crystal	symmetry	system	theory	remark	result
NbWNi2Ge2	Pmn21	-	r2SCAN-L	-	DOS within ~0.4 eV of E<sub>F</sub> 0.504 states/eV per atom
strontium calcium indium oxide SrCa<sub>2</sub>In<sub>4</sub>O<sub>9</sub>	R32, No. 155	-	DFT-PBEsol	-	cell volume per atom 14.0 Å3/atom
Ca-Pt-Zn-Sn compound Ca<sub>2</sub>Pt<sub>4</sub>ZnSn<sub>3</sub>	P-4m2, No. 115	neutral V<sub>Pt</sub> defect (site 2 of 3), 30-atom cell, μ<sub>i</sub> = μ<sub>i</sub>(pure element)	optB88-vdW	doubtful: it includes the strain energy of another functional's geometry	ΔE<sub>f</sub> -0.17 eV
lithium tantalum oxide LiTaO<sub>2</sub>	P6<sub>3</sub>/mmc, No. 194	(11-20)-oriented surface, 7.2-Å-thick slab	DFT (LDA)	doubtful: it includes the strain energy of another functional's geometry	specific surface energy 2.83 J/m²
Ca-Cd-Ag compound Ca<sub>2</sub>CdAg	P4/mmm, No. 123	-	DFT-PBEsol	-	DOS within ~0.4 eV of E<sub>F</sub> 0.706 states/eV per atom; mixing energy relative to CaAg and CaCd in the Pm-3m structure 17.69 meV/atom
gamma-CMo	-	N<sub>C</sub> defect, 1 out of 18	PET-OMat-S (machine-learned potential)	-	energy of substitution -0.98 eV
Zr-Ni-Cu-Ga compound Zr<sub>2</sub>Ni<sub>3</sub>CuGa<sub>2</sub>	P3m1, No. 156	(11-20)-oriented surface, 10.2-Å-thick slab	r2SCAN+rVV10	-	WF 4.44 eV
Cd<sub>2</sub>Mg<sub>3</sub>Se<sub>3</sub>Te<sub>3</sub>Zn	Cm, No. 8	-	DFT-HSE06	-	ΔE<sub>f</sub> -0.96 eV atom⁻¹
Mo4Te5Se2S	-	sheet	TASK	doubtful	electron affinity (EA) 3.48 eV
Ca-Cu-Mg-Zn compound Ca<sub>3</sub>Cu<sub>7</sub>MgZn	R3m, No. 160	-	MACE-MPA-0 (machine-learned potential)	-	bulk modulus K 61 GPa
O<sub>5</sub>Si<sub>2</sub>Zn	Cmcm, No. 63	-	DFT-r2SCAN	-	computed lowest direct bandgap 4.940 eV
Ba-Pt-Zn-Ga compound Ba<sub>2</sub>PtZn<sub>3</sub>Ga<sub>4</sub>	P-4m2, No. 115	neutral V<sub>Ga</sub> defect (site 2 of 3), 30-atom supercell	DFT-r2SCAN	-	DOS within ~0.4 eV of E<sub>F</sub> 0.450 states/eV per atom
Ba-Ir-Ga compound BaIr<sub>2</sub>Ga<sub>9</sub>	P6/mmm, No. 191	neutral Ba<sub>Ir</sub> defect, 24-atom supercell	DFT-HSE06	-	DOS within ~0.4 eV of E<sub>F</sub> 0.300 states/eV per atom
sodium terbium sulfide NaTbS<sub>2</sub>	R-3m, No. 166	-	DFT-HSE06	-	largest single-site spin moment (m<sub>max</sub>) 5.985 μB
Pd5Cu4	I4/mmm	(101) surface, 10.1 Å film	DFT-HSE06	-	computed band-gap energy 0.00 eV
rubidium cobalt iodide Rb<sub>2</sub>CoI<sub>4</sub>	P2<sub>1</sub>/m, No. 11	neutral V<sub>I</sub> defect (site 1 of 3), 28-atom supercell	DFT-r2SCAN	-	mean outward displacement of first-shell atoms from the defect site 0.492 Å; max. displacement of host atoms 0.569 Å
gallium aluminum phosphide GaAl<sub>7</sub>P<sub>8</sub>	P-42m, No. 111	neutral V<sub>Al</sub> defect (site 3 of 4), 64-atom supercell	DFT-PBEsol	-	computed largest energy gap near the Fermi level 1.057 eV; computed HOMO-LUMO gap 0.049 eV
W-Rh-Pt compound WRhPt	Imm2, No. 44	-	PET-OMat-S (machine-learned potential)	-	ΔE<sub>f</sub> -0.31 eV atom⁻¹
Sc-Mo-Cr compound ScMoCr<sub>4</sub>	F-43m, No. 216	Co<sub>Cr</sub> defect, x_Co = 6.25%	DFT-PBEsol	-	DOS within ~0.4 eV of E<sub>F</sub> 0.952 states/eV per atom
Ti-Ta compound TiTa<sub>8</sub>	I4/mmm, No. 139	(110)-oriented surface, 13.9-Å-thick slab	vdW-DF	-	DOS within ~0.2 eV of E<sub>F</sub> 1.361 states/eV per atom
Mg2ZrO4	C2/m	neutral O vacancy (next to 2 Mg and 2 Zr), 42-atom cell	HISS	-	computed largest energy gap near the Fermi level 3.555 eV; computed HOMO-LUMO gap 2.604 eV
Bi2Sb4SeTe8	C2/m	sheet, 2 layers	DFT (LDA)	-	electron affinity (EA) 4.67 eV
PtAu7	Fm-3m	neutral Pt vacancy, 32-atom cell, Au-rich	DFT-PBEsol	-	ΔE<sub>f</sub> 0.91 eV
Ge₄SSeTe₂	R3m	neutral O interstitial (Oᵢ), 32-atom simulation cell	DFT-PBEsol	doubtful: the cells may differ in a second way, such as a distortion that only some of them made, so their differences needn't come from the stated change	max. displacement of host atoms 0.724 Å